Simulation summary

Ba₂Pd₄Si₃ (Cmce); DFT-r2SCAN; density of states at the Fermi energy: 0.45 per eV per atom